DFT results

We ran r²SCAN+SOC on the neutral nitrogen interstitial (N_i) in tetragonal SrMg2Zn2 [I4/mmm] (supercell size: 25 atoms) and found that its density of states within about 0.4 eV of the Fermi level is 0.534 states/eV per atom.
When silicon-site indium (In_Si) in monoclinic Ge11Si [C2] (substitution level 1/4) is calculated with HSE06, the theoretical widest gap near the Fermi level is 0.581 eV and the theoretical gap between filled and empty levels is 0.000 eV.
We ran r2SCAN on nickel-site rhodium (Rh_Ni) in trirutile nickel tantalate (substitution level 1/4) and found that its substitution energy is 2.1 eV.
We ran PBEsol on a tetragonal In4GaP4As(100) slab [I-4m2] (8.2 Å thin film) and found that its electron affinity is 4.0 eV.
Measurements on undoped InN (P63mc) find a band gap of 0.7 eV (approximate). When indium-site gallium (Ga_In) in rock-salt indium mononitride [Fm-3m] (substitution level 1/16) is calculated with HSE06, the theoretical widest gap near the Fermi level is 1.004 eV and the theoretical gap between filled and empty levels is 1.004 eV.
When tin-site aluminum (Al_Sn) in tetragonal copper zinc tin sulphide [P-42c] (substitution level 1/4) is calculated with LDA (remark: doubtful: it includes the strain energy of another functional's geometry), the substitution energy is -1.6 eV.
We ran r²SCAN+rVV10 on vanadium-site titanium (Ti_V) (next to 3 Ge and 7 Si) in orthorhombic V2Mo2Ge3Si5 [Amm2] (substitution level 1/6) and found that its density of states within about 0.4 eV of the Fermi level is 0.332 states/eV per atom.
We ran rVV10 on trigonal LaH2I [P-3m1] and found that its shear modulus (Hill average) is 19.59 GPa, its Young's modulus (Hill average) is 49.48 GPa, its elastic constant C11 is 96.39 GPa and its elastic constant C12 is 27.16 GPa.
When a neutral Nb vacancy in Nb2W3Mo2 [R-3m] (28-atom cell) is calculated with PBEsol, the density of states within about 0.4 eV of the Fermi level is 0.578 states/eV per atom.
We ran HSE06 on a neutral vacant thallium site (Va_Tl) (12-fold site) in tetragonal Tl5Te2Br [I4/mcm] (supercell size: 32 atoms) and found that its theoretical widest gap near the Fermi level is 0.763 eV and its theoretical gap between filled and empty levels is 0.000 eV.
We ran r²SCAN+SOC on magnesium-site sodium (Na_Mg) in AlB2-type magnesium diboride [P6/mmm] (substitution level 1/8) and found that its substitution energy is 1.6 eV.
When a neutral vacant chlorine site (Va_Cl) in PbFCl-type calcium hydride chloride (relative to the pure elements, supercell of 48 atoms) is calculated with r²SCAN+D4, the defect formation energy is 4.8 eV.